Simulation summary

compound	space group	method	E_form [eV/atom]
ZrGe3	Pmma	r2SCAN meta-GGA	-0.23
tetragonal potassium thallium gallium oxide (K2TlGaO4)	No. 82	r2SCAN meta-GGA	-1.56
orthorhombic nickel indium phosphide (Ni3InP5)	No. 31	r²SCAN+rVV10	-0.37
tetragonal lutetium yttrium cobalt carbide (LuYCo2C2)	No. 115	r2SCAN meta-GGA	-0.38
cubic copper zinc iron oxide (CuZnFe4O8)	No. 216	r²SCAN+U	-1.53
orthorhombic protactinium chromium silicide (Pa3Cr2Si3)	No. 63	r2SCAN meta-GGA	-0.42
monoclinic Cr4P3Sb2	No. 4	r²SCAN+rVV10	-0.33
trigonal tin molybdenum nitride (SnMoN)	No. 150	r²SCAN+rVV10	-0.28
cubic Bi2Ge2O7	No. 227	SCAN	-1.46
monoclinic Se5Te	No. 5	r²SCAN+rVV10	-0.01
tetragonal barium palladium scandium oxide (BaPdSc2O6)	No. 139	r2SCAN meta-GGA	-2.52
tetragonal Al3As2CuSe2	No. 115	r2SCAN meta-GGA	-0.68
monoclinic gallium niobium oxide (GaNbO3)	No. 14	r2SCAN meta-GGA	-2.27
cubic magnesium gold antimonide (MgAuSb)	No. 216	r²SCAN+rVV10	-0.46
tetragonal vanadium thallium hydride (VTlH)	No. 129	r2SCAN meta-GGA	-0.13
orthorhombic strontium lanthanum cobalt oxide (Sr2LaCoO5)	No. 69	r²SCAN+U	-2.75
rhombohedral Cs6K2AuTl11 intermetallic	No. 167	r2SCAN meta-GGA	-0.23
Pb3S	P3	r²SCAN+rVV10	-0.29
triclinic tungsten aluminum arsenide (WAl2As4)	No. 1	r²SCAN+rVV10	-0.28
orthorhombic cesium lanthanum fluoride (Cs2LaF5)	No. 62	r2SCAN meta-GGA	-3.71
tetragonal Bi	No. 141	DFT (PBEsol)	0.03
monoclinic strontium chromium fluoride (SrCrF6)	No. 12	r²SCAN+U	-3.31
trigonal Co3RhBi4 intermetallic	No. 164	r²SCAN+rVV10	0.14
rhombohedral AgBaF11Mn3Ni	No. 161	r2SCAN meta-GGA	-2.79
Zr2Se5	Pmmn	r²SCAN+rVV10	-1.30
hexagonal Mn2P	-	r²SCAN+rVV10	-0.57
hexagonal barium lanthanum nickel arsenide (Ba2La2NiAs4)	No. 194	r2SCAN meta-GGA	-1.28
orthorhombic GeTe4Tm2	No. 62	r²SCAN+rVV10	-1.09
Ni2Sc5SbO12	I212121	r²SCAN+U+rVV10	-2.98
Ba3O2(O2)	Cmcm	r2SCAN meta-GGA	-2.41
monoclinic GeTa2Te6	No. 15	r²SCAN+rVV10	-0.26
tetragonal F6GeRb2	No. 121	r2SCAN meta-GGA	-2.58